binary-encounter-Bethe (BEB) theory on G0W0 levels//ωB97X-D3(BJ) run on gaseous PCl2(NHtBu), name: (tert-butylamino)dichlorophosphine (remark: this method missed its lab check) finished: maximum of the total ionization cross section σ_ion(E) for electron collisions = 24.1 Å²